When CaLaMnNbO6 (Pc) is calculated with hybrid DFT (HSE06), the calculated energy band gap is 3.28 eV.
When CaAsP2 (P-1) is calculated with DFT (r2SCAN), the shear modulus is 31 GPa and the tensile modulus is 77 GPa.